Calculations on Al(dmap)(CH3)2 adsorbed on Al-terminated Ni2Al3(10-11) (dmap: 1-dimethylamino-2-propoxide) with rev-vdW-DF2 (remark: this method missed its lab check on binding energies) yield a harmonic ΔG_ads at 200 °C, 10 Pa of -0.15 eV, a harmonic ΔG_ads at 300 °C, 10 Pa of 0.14 eV and a harmonic ΔG_ads at 400 °C, 10 Pa of 0.43 eV.
With r2SCAN+rVV10//rev-vdW-DF2, we obtain for Al(Me-amd)(C2H5)2 adsorbed on Al/Ni-terminated NiAl(110) (Me-amd: N,N'-dimethylacetamidinate) (remark: the same calculation in rev-vdW-DF2 missed its lab check on binding energies) a harmonic ΔG_ads at 200 °C, 10 Pa of 0.08 eV.